Calculated properties

harmonic transition-state theory on optB88-vdW//rev-vdW-DF2 gives the reaction SiH2Cl2* → SiH2Cl* + Cl* on Ru(0001) (remark: the same calculation in rev-vdW-DF2 missed its lab check on barriers; it probably has a faster way to split; no saddle was found on the path; a reactant or product has no intact minimum) a log10 of the backward rate constant in s⁻¹ (300 °C, per site at unit coverages) of -10.8.
harmonic transition-state theory on optB88-vdW//rev-vdW-DF2 predicts that the reaction TiCl4* + Si* → TiCl3* + SiCl* on Si-terminated C49-TiSi2(021) (axes a < c < b) (remark: the same calculation in rev-vdW-DF2 missed its lab check on barriers; the surface itself rearranges; the barrier may be too low, as DFT didn't follow the whole path; DFT didn't follow the whole path) has a log10 of the backward rate constant in s⁻¹ (300 °C, per site at unit coverages) of 0.6.
harmonic transition-state theory on rev-vdW-DF2 predicts that SiH2N(CH3)2* → SiHN(CH3)2* + H* on the Si-terminated tetragonal MoSi2(112) surface (remark: this method missed its lab check on barriers; the surface itself rearranges) has a log10 of the backward rate constant in s⁻¹ (300 °C, per site at unit coverages) of 6.4.
harmonic transition-state theory on RPBE//rev-vdW-DF2 predicts that the reaction P2* → 2 P* on Mo(110) (remark: no saddle was found on the path) has a log10 of the backward rate constant in s⁻¹ (300 °C, per site at unit coverages) of 1.1.